Calculations on Rh on Sr's site in cubic SrTiO3 (Pm-3m) with r²SCAN with HSE06 band edges (remark: less sure for a partly filled d or f shell; a charge may not be stable; the host's gap is unsure) yield an E(0/+1) - E<sub>VBM</sub> of 2.41 eV, an E<sub>CBM</sub> - E(0/+1) of 0.92 eV, an E(−1/0) - E<sub>VBM</sub> of 2.47 eV and an E<sub>CBM</sub> - E(−1/0) of 0.86 eV.

With DFT-r2SCAN, we obtain for a Ga atom (bonded to 4 O; 3.92 Å from the defect) at an O vacancy holding two H (charge +2; as one H on metal and a hydroxyl; the missing O was bonded to 2 In and 2 Zn; nearest metals In at 2.1 Å, In at 2.1 Å, Zn at 2.2 Å, Zn at 2.5 Å and Ga at 3.4 Å) in amorphous InGaZnO<sub>4</sub> cooled from the melt at 3 K/ps (remark: such values missed their lab check; a learned potential made the glass) a ⁷¹Ga quadrupole coupling C_Q (eQV_zz/h) of -14.5 MHz and an electric-field-gradient (EFG) asymmetry η of 0.36.

With DFT-HSE06, we obtain for Co on Si's site in 3C-SiC (F-43m) (net spin 0 μB at charge +1 and 1 μB at charge 0) (remark: a lower electronic state was found; such values missed their lab check) an emission linewidth at 0 K for electron capture by the +1 charge state of 0.41 eV and a free-to-bound emission linewidth at 0 K (hole capture in charge state 0) of 0.42 eV.

Calculations on CuI (F-43m, #216) (in shear on (111) along [-1-12], other stresses relaxed) with DFT-r2SCAN yield a true stress in shear at 1.4% strain of 0.17 GPa, a true stress in shear at 3.5% strain of 0.42 GPa, a true stress in shear at 7% strain of 0.89 GPa, a true stress in shear at 10.5% strain of 1.39 GPa, a true stress in shear at 14% strain of 1.93 GPa and a true stress in shear at 17.5% strain of 2.50 GPa.

Calculations on cobalt substituting for aluminum at the Σ7 (321)[-111] symmetric tilt grain boundary in CsCl-type RuAl (most stable site, one solute atom per 1.00 nm²) with DFT-r2SCAN yield a d<sub>min</sub>(Co-Ru) at the Co solute of 2.39 angstrom, a d<sub>min</sub>(Co-Al) at the Co solute of 2.74 angstrom, a Bader charge of solute Co of 0.12 e, a m<sub>Hirshfeld</sub> of the Co solute of 1.93 μ_B and a volume of the Voronoi polyhedron around the Co solute of 12.4 Å3.

With r²SCAN+rVV10, we obtain for the reaction Si-H* + Sb(OEt)3 → Si-Sb(OEt)2* + EtOH (ligand exchange on a hydrogen-ended surface) on Si(100)-(2×1)-H with singly H-terminated dimer atoms (1.18 nm² cell) (remark: not checked against measurements; includes a rearrangement after desorption) a desorption energy E<sub>des</sub> (gaseous product) of -0.42 eV.

With optB88-vdW//rev-vdW-DF2, we obtain for the reaction Pt(CH3)2(Cp)* → Pt(CH3)2* + (Cp)* on Pt(111) (remark: this method puts whole depositions too far uphill; an adsorbate's ring lies on the surface, and has nearly left its metal) a reaction energy relative to isolated adsorbed species, without coadsorbate interactions of -0.38 eV.

With DFT-PBEsol, we obtain for the band of the Si-O stretch of OH bonded to Hf and Si (one mode per cell) at the reacting site after the step Hf-O-H* + Ti(OMe)4 → Hf-O-Ti(OMe)3* + MeOH (earlier: HfCl4 binds at O-H and loses Cl as HCl, then H2O replaces the grafted group's Cl with OH, releasing HCl (three times)) on α-cristobalite SiO<sub>2</sub>(101) surface with 4.9 single silanol groups per nm² (1.6 nm² cell) (remark: the product may have lower forms) a bond length averaged over the stretching bonds of 1.675 angstrom.

With DFT-PBEsol, we obtain for the band of the Ru-C stretch of CH3 bonded to Ru (one mode per cell) at the reacting site after the step Pt(MeCp)Me3 → Pt(MeCp)Me2* + Me* on (2×2)-O/Ru(0001), 0.25 ML in hcp hollow sites (1.0 nm² cell) (remark: such values missed their lab check in r2SCAN+rVV10; the product may have lower forms) a harm. freq. of 482 cm-1.

Calculations on cyclo[CH2CH2CH2CHCH2CH2CHCH] adsorbed on Ir(100) with rev-vdW-DF2 yield a shortest C-Ir distance (adsorbate C, surface Ir) of 2.14 angstrom, a shortest H-Ir distance (adsorbate H, surface Ir) of 1.91 angstrom, a max. C-C bond length (adsorbate) of 1.53 angstrom and a C-H bond length of the adsorbed species of 1.15 angstrom.

Calculations on ZB Al<sub>0.67</sub>Sc<sub>0.33</sub>N containing 2.08% zinc and 2.08% hafnium (cation basis) (stress-free, one quasi-random Al30Sc16HfZnN48 cell) with HSE06 on r²SCAN+rVV10 geometries (remark: not checked against measurements) yield an energy difference from the wurtzite phase, E − E<sub>wurtzite</sub> of 117.5 meV per formula unit.

With ωB97M-V/SMD//B3LYP-D4 with no outer waters, we obtain for aqueous [TeO2F2]²⁻ (seesaw, singlet) an orbital energy of the HOMO of -9.082 eV, a LUMO energy (may be a diffuse state) of 0.935 eV, a solvation free energy (continuum model) of -942.6 kJ mol⁻¹ and a dipole moment about the center of mass of 8.18 D.